Simulation summary

[r2SCAN+rVV10] isolated Mo adatom on Cu(100) under 3% biaxial tensile strain (remark: not checked against measurements): adatom migration barrier for hopping in the most favourable direction = 0.485 eV, activation energy for adatom exchange with a surface atom = 0.612 eV